Computed values

Crystal  Case  Theory  Remark  Shortest cell edge in the pseudocubic setting [Å]  Second-longest pseudocubic lattice parameter [Å]  Longest pseudocubic lattice parameter [Å]
m-phase Hf$_{0.5}$Zr$_{0.5}$O$_2$ (P21/c), Si dopant at 6.25% of cation sites, non-charge-compensated O vacancies at 1.56% of O sites  σ = 0, single SQS configuration, Hf$_{15}$Zr$_{15}$Si$_2$O$_{63}$  DFT (PBEsol)  not checked against measurements  5.111  5.114  5.322
Ga-doped m-ZrO$_2$ (P21/c), 6.25 cat% Ga, with 1.56% compensating O vacancies  epitaxial constraint: polar phase (001), biaxial strain +2%, orientation of lowest energy for this phase, 1 SQS, Zr$_{30}$Ga$_2$O$_{63}$  DFT (r2SCAN)  not checked against measurements  5.156  5.163  5.386
charge-compensated Al-doped tetragonal HfO$_2$ (P42/nmc) with Al on 12.5% of cation sites and vacancies on 3.12% of O sites  epitaxial constraint: polar phase (111), biaxial strain -2%, orientation of lowest energy for this phase, 1 SQS, Hf$_{28}$Al$_4$O$_{62}$  DFT (r2SCAN)  not checked against measurements; the tetragonal cell is distorted, and is tetragonal only on average  5.021  5.064  5.154
polar o-ZrO$_2$ with 6.25% of the cations replaced by Sc and 1.56% of the O sites left vacant as compensation  epitaxial constraint: polar phase (001), biaxial strain -3%, orientation of lowest energy for this phase, 1 SQS, Zr$_{30}$Sc$_2$O$_{63}$  r²SCAN+rVV10  not checked against measurements  4.908  5.102  5.323
vacancy-compensated Ba-doped HfO$_2$ in the antipolar Pbca structure, 3.12% Ba on cation sites, 1.56% V_O on O sites  epitaxial constraint: polar phase (001), biaxial strain -3%, orientation of lowest energy for this phase, 1 SQS, Hf$_{31}$BaO$_{63}$  r²SCAN+rVV10  not checked against measurements  4.869  5.095  5.289
antipolar orthorhombic (Pbca) Hf0.5Zr0.5O2 with Cd on 3.12% of the cation sites and compensating vacancies on 1.56% of the O sites  stress-free, one quasi-random Zr16Hf15CdO63 cell  DFT (r2SCAN)  not checked against measurements  5.028  5.101  5.254
tetragonal (P42/nmc) Hf0.5Zr0.5O2 with Si on 6.25% of the cation sites  clamped to the polar phase's (001) plane at -2% biaxial strain, in its own lowest orientation, one quasi-random Hf15Zr15Si2O64 cell  DFT-LDA  not checked against measurements; the tetragonal cell is distorted, and is tetragonal only on average  4.880  5.122  5.168
(In, Ta) co-doped monoclinic HfO$_2$ (P21/c) with 6.25% In and 6.25% Ta on the cation sites  σ = 0, single SQS configuration, Hf$_{28}$In$_2$Ta$_2$O$_{64}$  DFT-LDA  not checked against measurements  5.046  5.140  5.213
antipolar orthorhombic (Pbca) Hf0.5Zr0.5O2 with Y on 6.25% of the cation sites, Ge on 3.12% of the cation sites and compensating vacancies on 1.56% of the O sites  stress-free, one quasi-random Zr15Hf14Y2GeO63 cell  DFT (PBEsol)  not checked against measurements  5.029  5.061  5.239
antipolar orthorhombic (Pbca) HfO$_2$ co-doped with 6.25 cat.% Ca and 6.25 cat.% Mo  σ = 0, single SQS configuration, Hf$_{28}$Ca$_2$Mo$_2$O$_{64}$  DFT (r2SCAN)  not checked against measurements  5.015  5.077  5.229
Ga-doped m-Hf$_{0.5}$Zr$_{0.5}$O$_2$ (P21/c), 12.5 cat% Ga, with 3.12% compensating O vacancies  epitaxial constraint: polar phase (001), biaxial strain 0%, orientation of lowest energy for this phase, 1 SQS, Hf$_{14}$Zr$_{14}$Ga$_4$O$_{62}$  r²SCAN+rVV10  not checked against measurements  5.015  5.251  5.254
(Al, Ta) co-doped monoclinic HfO$_2$ (P21/c) with 6.25% Al and 6.25% Ta on the cation sites  epitaxial constraint: polar phase (001), biaxial strain -2%, orientation of lowest energy for this phase, 1 SQS, Hf$_{28}$Al$_2$Ta$_2$O$_{64}$  DFT (r2SCAN)  not checked against measurements  4.891  5.151  5.332